DFT results

HSE06 predicts that a (11-20)-oriented surface of NaTl2CrCl6 (P-3m1, no. 164) (13.8 Å film) has a VBM depth below vacuum of 7.76 eV.
vdW-DF-C09 gives a (010)-oriented surface of RbAu2AsS4 (I222, no. 23) (11.8 Å film) a VBM depth below vacuum of 5.78 eV.
LDA predicts that a (0001)-oriented surface of YBiO3 (R-3, no. 148) (19.7 Å film) has a VBM depth below vacuum of 6.42 eV.
HSE06 predicts that a (11-20)-oriented surface of K2CuCoH6 (P-3m1, no. 164) (5.6 Å film) has a VBM depth below vacuum of 3.76 eV.
As measured, ZnTe (cubic) has an ionisation energy of 5.76 eV (298 K, photoelectric threshold). HSE06 predicts that a (11-20)-oriented surface of zinc telluride (P6422, no. 181) (11.4 Å film) has a VBM depth below vacuum of 5.28 eV.
HSE06 gives the (010) surface of Mg2Zn2S3Te (Cm) (6.0 Å film) a VBM depth below vacuum of 6.34 eV.
HSE06 gives the (010) surface of RhAsTe (P21/c) (12.3 Å film) (remark: doubtful: this k-mesh is coarse for a metal) a VBM depth below vacuum of 4.99 eV.
LDA gives a sheet of WMoS3Se (Pmn21) (3 layers) (remark: doubtful) a VBM depth below vacuum of 5.89 eV.
SCAN+rVV10 gives a (100)-oriented surface of ordered Mg0.4Cd0.6Se0.4Te0.6 (Imm2, no. 44) (8.9 Å film) (remark: doubtful: the cells may differ in a second way, such as a distortion that only some of them made, so their differences needn't come from the stated change) a VBM depth below vacuum of 5.70 eV.
HSE06 predicts that a (010)-oriented surface of ordered TlCl0.6Br0.4 (C2/m, no. 12) (4.4 Å film) has a VBM depth below vacuum of 6.11 eV.
r²SCAN+rVV10+SOC predicts that the (010) surface of MgCdHgS3 (Imm2) (10.3 Å film) has a VBM depth below vacuum of 6.03 eV.
PBEsol+U predicts that a (100)-oriented surface of VAlO3 (P21/m, no. 11) (19.6 Å film) (remark: not the ground state) has a VBM depth below vacuum of 5.57 eV.
AM05 gives a (110)-oriented surface of ordered InTe0.5S0.5 (Pmn21, no. 31) (9.4 Å film) a VBM depth below vacuum of 4.90 eV.
OFR2 gives a (100)-oriented surface of ScSeS (P21, no. 4) (14.7 Å film) (remark: doubtful: the cells may differ in a second way, such as a distortion that only some of them made, so their differences needn't come from the stated change) a VBM depth below vacuum of 4.54 eV.
PBEsol predicts that the (11-20) surface of CdAl4Sb4S (R3m) (6.5 Å film) has a VBM depth below vacuum of 5.06 eV.
WC gives a (110)-oriented slab of SrTcO3 (about 10 Å thick (on the ordered crystal's own axes), with S for the outermost O) a VBM depth below vacuum of 3.99 eV.
HSE06 gives a (110)-oriented surface of Rb3BAs2 (C2/c, no. 15) (19.5 Å film) a VBM depth below vacuum of 3.00 eV.
HSEsol gives a (0001) film of LaBr3 (about 11 Å thick, with I for the outermost Br) a VBM depth below vacuum of 6.75 eV.
r2SCAN gives the (100) surface of Ag3PSe4 (Pmn21) (7.8 Å film) a VBM depth below vacuum of 5.65 eV.
HSE06 gives a (110)-oriented surface of SnPtO4 (I41md, no. 109) (4.6 Å film) a VBM depth below vacuum of 7.81 eV.
HISS gives the Ga_Sn defect in a sheet of Sn2HfF8 (1 in 8) (remark: doubtful) a VBM depth below vacuum of 6.09 eV.
mTASK predicts that Sb substituting for Nb in a sheet of NbOBr2 (1 in 8) has a VBM depth below vacuum of 5.61 eV.
HISS predicts that a free-standing 2D crystal of YBiO2I2 (remark: doubtful) has a VBM depth below vacuum of 7.18 eV.
HISS predicts that a (100)-oriented surface of Tl2PtCl5Br (I4mm, no. 107) (13.8 Å film) has a VBM depth below vacuum of 8.16 eV.
sX-LDA predicts that a (100)-oriented surface of BaSrZnP2 (Cmc21, no. 36) (6.4 Å film) has a VBM depth below vacuum of 3.88 eV.
HSE06 predicts that a (100)-oriented surface of TiCoGe (Pnma, no. 62) (6.1 Å film) has a VBM depth below vacuum of 3.33 eV.
HISS predicts that a free-standing 2D crystal of VSe2H has a VBM depth below vacuum of 6.62 eV.
r²SCAN+rVV10 gives a free-standing 2D crystal of ordered Hf0.75Ti0.25S0.75Se1.25 (Pm, no. 6) (2 layers) a VBM depth below vacuum of 5.92 eV.
HSE12 gives a (010)-oriented surface of BaTeI (Immm, no. 71) (6.5 Å film) a VBM depth below vacuum of 5.73 eV.
PBEsol predicts that a (110)-oriented surface of ordered PbSe0.75Te0.25 (P4/mmm, no. 123) (6.2 Å film) has a VBM depth below vacuum of 4.36 eV.
HSE06 gives a (010)-oriented surface of ordered Sc0.5Ga0.5N (C2/m, no. 12) (7.7 Å film) (remark: doubtful: the cell's symmetry or starting geometry may have kept it from a lower structure) a VBM depth below vacuum of 4.56 eV.
r²SCAN+D3(BJ)-ATM gives a (100)-oriented surface of Zn2AlNO2 (Cmc21, no. 36) (9.5 Å film) a VBM depth below vacuum of 5.78 eV.